α-quartz SiO2, bromine substitutional on oxygen, total magnetization (μB): 1 for q = 0, 0 for q = -1
functional: HSE06
remark: such barriers missed their lab check, and real ones can be far lower
classical electron trapping barrier from configuration-coordinate potential energy curves, defect charge 0 before capture: 0.03 eV
non-radiative electron-capture barrier by Marcus theory, starting from charge state 0: 0.00 eV
Marcus barrier for hole capture in charge state -1: 1.34 eV

gas-phase reaction SiF2 → SiF + F
functional: ωB97M-V//PBE0-D3(BJ)
ΔH_diss(298 K) of the bond: 647.5 kJ mol⁻¹
G(products) − G(reactants) at 298 K and 1 bar: 610 kJ mol⁻¹
G(products) − G(reactants) at 500 K and 1 bar: 583 kJ mol⁻¹
G(products) − G(reactants) at 700 K and 1 bar: 557 kJ mol⁻¹

polar orthorhombic (Pca21) HfO2 with Y on 6.25% of the cation sites, compensating vacancies on 1.56% of the O sites and uncompensated vacancies on 1.56% of the O sites, stress-free, one quasi-random Hf30Y2O62 cell, uniform polarization reversal with oxygen crossing the cation planes, through Pbcm
functional: PBEsol
remark: not checked against measurements
polarisation switching barrier: 162.7 meV per formula unit
reaction energy of polarization switching, E_final − E_initial, without dopant rearrangement: 11.4 meV per formula unit
half of the polarisation reversal 2P_s along the c-axis: 67.1 μC/cm2

the gas-phase silylation Al(CH3)2Cl + Si2H6 → Al(SiH3)(CH3)2 + SiH3Cl
functional: ωB97M-V//ωB97X-D3(BJ)
Eckart tunneling coefficient of the highest-lying transition state at 100 °C: 1.1
Eckart tunneling coefficient of the highest-lying transition state at 200 °C: 1
Eckart tunneling coefficient of the highest-lying transition state at 300 °C: 1
Eckart tunneling coefficient of the highest-lying transition state at 400 °C: 1

amorphous 5:1:3 indium-gallium-zinc oxide, O atom (bonded to 3 In; 3.27 Å from the defect) at interstitial H (charge -1; as H on metal; nearest metals In at 2.0 Å, In at 2.1 Å, In at 2.3 Å, Zn at 2.8 Å and Ga at 3.4 Å)
functional: LAK on r²SCAN geometries
remark: such values missed their lab check; a learned potential made the glass; usually not the lowest form at this charge
nuclear quadrupole coupling constant C_Q of ¹⁷O: 4.53 MHz

β-Ga2O3 (C2/m) with In on 8.33% of the Ga sites (3.2×10²¹ cm⁻³), periodic array of neutral dopants, site beside 6 O, at the undoped r2SCAN lattice, no spin-orbit coupling
functional: TASK on r²SCAN geometries
remark: the same calculation in HSE06 missed its lab check
theoretical doped-minus-undoped band gap difference using the host-like band edges: 0.045 eV

wurtzite AlN alloyed with La at 8.33% of the cation sites, (0001) film, εxx = εyy = +3%, single SQS cell (Al44La4N48)
functional: LDA
remark: the same calculation in r2SCAN+rVV10 missed its lab check
basal-plane high-frequency permittivity ε∞,11, 3 ∥ c: 5.08
electronic dielectric constant along [0001]: 5.21

gaseous BCl3(OMe2), name: trichloro(dimethyl ether)boron
functional: CCSD(T)//ωB97X-D3(BJ)
remark: not checked against measurements
ionisation energy (vertical): 10.53 eV
adiabatic ionization energy: 9.96 eV
adiabatic electron affinity (anion is a weakly bound complex of fragments): 1.75 eV

gaseous Pd(CO), name: carbonylpalladium
functional: ωB97M-V//ωB97X-D3(BJ)
cation relaxation energy (E_relaxed − E_neutral geometry): -0.15 eV
anion relaxation energy (E_relaxed − E_neutral geometry): -0.01 eV

gas-phase reaction Al(N(CH3)2)2(hfac) → Al(CH3NCH2)(hfac) + HN(CH3)2, hfac: hexafluoroacetylacetonate
functional: PBE0-D3(BJ)
remark: not checked against measurements
molar enthalpy of reaction at 298 K: 290.5 kJ mol⁻¹
reaction entropy at 298 K and 1 bar: 171 J/(mol K)

gas-phase ion-pair formation e⁻ + Ta(NtBu)Br2 → TaBr2⁻ + NtBu⁺ (rearranged) + e⁻
functional: B2GP-PLYP-D3(BJ)//ωB97X-D3(BJ)
remark: not checked against measurements; a ground state's spin is unsure
thermochemical threshold Eth(0 K): 10.84 eV

pair of neutral Al and I atoms in vacuum, lowest state identified, spin-unrestricted SCF
functional: scalar-relativistic r²SCAN
number of excess majority-spin electrons at a distance of 1.2 Å: 0.00
number of excess majority-spin electrons at a distance of 1.3 Å: 0.00
number of excess majority-spin electrons at a distance of 1.4 Å: 0.00
number of excess majority-spin electrons at a distance of 1.5 Å: 0.00
number of excess majority-spin electrons at a distance of 1.6 Å: 0.00
number of excess majority-spin electrons at a distance of 1.8 Å: 0.00

gas-phase reaction Hf(NMe2)3(OH) → Hf(NMe2)3 + OH
functional: ωB97M-V//PBE0-D3(BJ)
remark: not checked against measurements
ΔH_diss(298 K) of the bond: 558.2 kJ mol⁻¹
G(products) − G(reactants) at 298 K and 1 bar: 519 kJ mol⁻¹
G(products) − G(reactants) at 500 K and 1 bar: 491 kJ mol⁻¹
G(products) − G(reactants) at 700 K and 1 bar: 465 kJ mol⁻¹

the reaction Al(CH3)2* → Al(CH3)* + CH3* on Al/Ni-terminated NiAl(110)
functional: harmonic transition-state theory on rev-vdW-DF2
remark: this method missed its lab check on barriers
log10(k1/s⁻¹), forward step, T = 200 °C: 7.2
log10(k1/s⁻¹), forward step, T = 300 °C: 8.0
log10(k1/s⁻¹), forward step, T = 400 °C: 8.5
lg(k_rev/s⁻¹) at 300 °C, site-normalised, unit coverages: 11.1

the aqueous oxidation of the Ge-Ge bond of GeH2(GeH3)-GeH3 (a cluster model of germanium) by H2SO5, 3 further explicit waters, etchant at 1 mol/L, its parts already together, one-step oxidation
functional: ωB97M-V/SMD//B3LYP-D4
remark: this method missed its lab check; B3LYP-D4 and ωB97M-V disagree, so the saddle may be misplaced; probably too high, as this functional overestimates saddles with a long O-O bond; ωB97M-V's barriers for Ge and SiGe are far above those from measured etch rates
gas-phase electronic term ΔE‡_gas of the Gibbs energy of activation at 25 °C: 83.8 kJ mol⁻¹
implicit solvation contribution to the free energy barrier at 25 °C: 12.9 kJ mol⁻¹
ΔZPVE term in ΔG‡ (25 °C): -1.1 kJ mol⁻¹
finite-temperature enthalpy correction to the Gibbs free energy barrier (without ZPVE) at 25 °C: 2.9 kJ mol⁻¹
entropy term (-TΔS) of the free energy barrier at 25 °C: 48.3 kJ mol⁻¹

MoOBr3* → MoBr3* + O* on the Si-terminated tetragonal MoSi2(112) surface
functional: rev-vdW-DF2
remark: this method missed its lab check; the saddle has no imaginary mode on a rigid slab; the saddle is mainly another motion than the bond's breaking; further bonds break past the saddle
activation barrier relative to the adsorbed reactant: 0.15 eV

(0001) surface of InN, hydrogen-terminated away from the reaction site, reaction H2(g) + CH3* → H* + CH4(g) (exchange with a surface group; the molecule's H atom bonds to the surface group's C atom, and the rest of the molecule stays on the surface) at a surface In atom, three-quarters of the surface atoms H-terminated, an adjacent In among them, A = 1.30 nm² per cell
functional: transition-state theory on RPBE//r²SCAN+rVV10
remark: not checked against measurements
log rate (base 10, s⁻¹ per free site) with the gas at 1 Torr as the initial state, at 400 °C: -5.4
log rate (base 10, s⁻¹ per free site) with the gas at 1 Torr as the initial state, at 550 °C: -3.9
log rate (base 10, s⁻¹ per free site) with the gas at 1 Torr as the initial state, at 700 °C: -2.8

amorphous 1:4:1 indium-gallium-zinc oxide, O atom (neighbours Ga at 1.93 Å (which has 5 O), Ga at 1.97 Å (4 O), Ga at 1.97 Å (5 O), Zn at 2.09 Å (4 O); 3.61 Å from the defect) at an O vacancy holding one H (charge 0; as H on metal; the missing O was bonded to 1 In, 2 Ga and 1 Zn; nearest metals Ga at 1.8 Å, Zn at 2.1 Å, In at 2.3 Å, Ga at 2.5 Å and Ga at 3.5 Å)
functional: r2SCAN
remark: a learned potential made the glass; it may ionize in a larger cell; this form is never the stable one in HSE06
Ns↑ − Ns↓ in the atom's PAW sphere: 0.010 electrons
p-projected spin density integrated over the atomic PAW sphere: 0.043 electrons

Ir-for-Hf substitution in amorphous Hf41Si11N48, averaged over the different sites
functional: RPBE on r²SCAN geometries
remark: not checked against measurements; a learned potential made the glass; some hops don't start from their lowest state; sites were chosen for an easy hop of the host's atom
hopping barrier to a neighbouring vacant Hf site: 0.99 eV

non-crystalline In-Ga oxide of metal composition In:Ga = 1:5, O atom (bonded to 1 In and 2 Ga; 3.66 Å from the defect) at interstitial H (charge +1; as a hydroxyl; nearest metals Ga at 2.3 Å, Ga at 2.6 Å, Ga at 2.6 Å, Ga at 2.7 Å and Ga at 2.9 Å)
functional: r2SCAN
remark: such values missed their lab check; a learned potential made the glass
nuclear quadrupole coupling constant C_Q of ¹⁷O: 6.52 MHz
asymmetry parameter η of the electric field gradient tensor: 0.12

the gas-phase dissociative ionization e⁻ + TaF5(CO) → TaF4(CO) + F⁺ + 2 e⁻
functional: r²SCAN-D4//ωB97X-D3(BJ)
remark: not checked against measurements
thermochemical threshold Eth(0 K): 23.33 eV

polar orthorhombic (Pca21) Hf0.5Zr0.5O2 with Mg on 6.25% of the cation sites and compensating vacancies on 3.12% of the O sites, (111) layer strained biaxially by 0%, random alloy modelled by a single Hf15Zr15Mg2O62 SQS, no domain walls, long axis as 1 and polarization direction as 3, fluorite taken as the nonpolar reference
functional: LDA
remark: not checked against measurements
d33,eff of a clamped film along the film normal: 0.48 pm/V

bare (0001)-oriented ruthenium surface, C atom (bonded to 3 H and C; one of 3 alike) of intact adsorbed tBuNH2, surface coverage 0.99 nm⁻²
functional: r²SCAN ΔSCF on r²SCAN+rVV10 geometries
remark: its lab check passed, but had no case like this
C 1s XPS peak position on a Fermi-referenced binding-energy scale calibrated with one measured line: 284.64 eV

non-crystalline InGaZnO4, O atom (of a hydroxyl; neighbours Zn at 2.00 Å (which has 4 O), In at 2.17 Å (5 O); H at 0.970 Å; 0.97 Å from the defect) at interstitial H (charge +1; as a hydroxyl; nearest metals Zn at 2.4 Å, Ga at 2.5 Å, In at 2.8 Å, In at 2.9 Å and Zn at 2.9 Å), smeared by 1 eV, energy axis anchored to the peak position measured for ZnO
functional: LAK with a full core hole on r²SCAN geometries
remark: not checked against measurements; a learned potential made the glass; includes a lasting rearrangement of the glass
absolute height of the 1st of 2 peaks in the oxygen K-edge absorption spectrum: 1.28 Mb
σ_peak (O K-edge, 2nd of 2 peaks): 0.48 Mb